Simulation summary

Si(111), with one H on each top Si atom, etch step (*Si)GeH2(OH) + HCl(g) → *SiH + GeH2Cl(OH)(g) (HCl breaking the last Ge-Si back bond), 1.15 nm² cell | rev-vdW-DF2//r2SCAN+rVV10 (remark: not checked against measurements) | adsorption energy E_ads before reaction (negative = exothermic) -0.42 eV | reaction energy from separated reactants to separated products -0.29 eV | energy change on forming the adsorbed products from the separated reactants -0.54 eV | desorption energy of the gas-phase product 0.25 eV
α-cristobalite SiO2(101) surface with 4.9 single silanols/nm², etch step (*O)3Zr(OH) + HCl(g) → (*O)3ZrCl + H2O(g) (HCl replacing OH; Zr in place of the reacting Si atom), 1.63 nm² cell | r2SCAN+rVV10 (remark: not checked against measurements; a lower adsorbed state, with the proton already passed, may exist) | adsorption energy E_ads before reaction (negative = exothermic) -0.47 eV